Calculated properties

Sc6IrZn5 in Cmmm, #65; r2SCAN meta-GGA; interband imaginary permittivity ε″ at 0.5 eV: 49; interband imaginary permittivity ε″ at 0.75 eV: 19; interband imaginary permittivity ε″ at 1 eV: 13; interband imaginary permittivity ε″ at 1.25 eV: 18; interband imaginary permittivity ε″ at 1.5 eV: 20; interband imaginary permittivity ε″ at 2 eV: 17
La2Pt8As in Amm2; r2SCAN meta-GGA; As 4s PDOS per atom integrated over occupied states: 1.5; centroid of the occupied As 4s PDOS (EF = 0): -12.69 eV; As 4p PDOS per atom integrated over occupied states: 3.5; centroid of the occupied As 4p PDOS (EF = 0): -5.23 eV
CeCoGa5 in P4/mmm, #123; r2SCAN meta-GGA; worst-axis resistivity scaling figure of merit ρ0 × λ: 33.6 ×10⁻¹⁶ Ω m²
BiCuOS in P4/nmm; r2SCAN meta-GGA; electric field gradient Vzz at S: -0.173 ×10²¹ V/m²; EFG asymmetry parameter η at the S site: 0.00; unsigned quadrupole coupling constant (QCC) of S: 0.290 MHz; S NQR frequency ν_NQR (highest line): 0.145 MHz
V5Zn2C3 in R-3m, #166; r2SCAN meta-GGA; V-3d N(EF) per eV per V atom: 0.86; Zn-3d N(EF) per eV per Zn atom: 0.021; C-2p N(EF) per eV per C atom: 0.044
MgGa3 in I4/mmm, #139; r2SCAN meta-GGA; 11 component of the elastic stiffness tensor in Voigt notation: 80.4 GPa; 12 component of the elastic stiffness tensor in Voigt notation: 44.0 GPa; 13 component of the elastic stiffness tensor in Voigt notation: 46.4 GPa; 33 component of the elastic stiffness tensor in Voigt notation: 87.0 GPa; 44 component of the elastic stiffness tensor in Voigt notation: 13.6 GPa; 66 component of the elastic stiffness tensor in Voigt notation: 20.1 GPa
MnTi(PO4)2 in P2_1/m, #11; r2SCAN+U; ratio of bulk modulus to shear modulus: 1.32; speed of sound (longitudinal): 5.61 km s⁻¹; shear-wave speed cs: 3.45 km s⁻¹; mean acoustic wave velocity: 3.80 km s⁻¹; Debye temperature θD: 492 K; κL,min: 1.3 W m-1 K-1
Fe3B in Cmcm, #63; r2SCAN meta-GGA; enthalpy of formation: -0.17 eV per atom
TlSr2NdCu2O7 in Pmm2, #25; r2SCAN meta-GGA; me* along a: 0.68 m₀; effective mass of electrons along the crystallographic c axis: 0.72 m₀
Mg5AgGa4 in P4/mmm, #123; r2SCAN meta-GGA; incompressibility: 57 GPa
RbAsCl6 in F-43m; r2SCAN+rVV10 shifted to the HSE06 gap; α_dir(589 nm): 0.00 per μm; theoretical maximum power conversion efficiency of a 0.5 μm thick solar cell from direct absorption: 6.9 %
Rb2VCl5F in I4mm, #107; HSE06 hybrid DFT; computed minimum direct band gap: 2.73 eV